Mn2(OH)2BrCl [P3m1]
functional: r2SCAN+U+rVV10
in-plane (ab) hole effective mass: 2.2 m_e

NaGaGe [P63/mmc]
functional: r2SCAN
in-plane (ab) hole effective mass: 0.25 m_e
hole effective mass along [001]: 1.4 m_e

Rb5SbO5 [C2]
functional: r2SCAN
hole effective mass along [001]: 2.1 m_e

CaB12C2 [Imma]
functional: r2SCAN
effective hole mass parallel to a: 0.83 m_e
effective hole mass parallel to b: 1.1 m_e
hole effective mass along [001]: 2.1 m_e

Fe(SO4)2 [C2/m]
functional: r2SCAN+U+rVV10
mh at 2° to the (001) plane normal: 4.5 m_e
hole effective mass at 2° from the a axis: 32 m_e

TlCu2SnCl8 [P-1]
functional: r2SCAN+rVV10
hole effective mass at 20° from the normal to the bc plane: 2.7 m_e
hole effective mass at 13° from [101]: 7.5 m_e

SrVSbO6 [P-31c]
functional: r2SCAN
in-plane (ab) hole effective mass: 8.4 m_e
hole effective mass along [001]: 7.5 m_e

Zr2Sb2S7 [Imm2]
functional: r2SCAN+rVV10
effective hole mass parallel to b: 0.69 m_e
effective hole mass parallel to a: 2.2 m_e
hole effective mass along [001]: 3.4 m_e

Ba3P2 [P-3m1]
functional: r2SCAN+rVV10
in-plane (ab) hole effective mass: 1.6 m_e
hole effective mass along [001]: 0.28 m_e

Na3Sr2NbSe6 [C2/m]
functional: r2SCAN+rVV10
mh at 6° to the (001) plane normal: 0.43 m_e
hole effective mass at 6° from the a axis: 2.0 m_e
effective hole mass parallel to b: 2.3 m_e

Na2Sc2TcO6 [C2/m]
functional: r2SCAN
effective hole mass parallel to b: 5.2 m_e
effective hole mass parallel to a: 8.8 m_e

Ag6Si2O7 [P2/c]
functional: r2SCAN
effective hole mass parallel to b: 2.6 m_e
hole effective mass at 15° from [10−1]: 6.6 m_e
hole effective mass at 3° from [101]: 9.7 m_e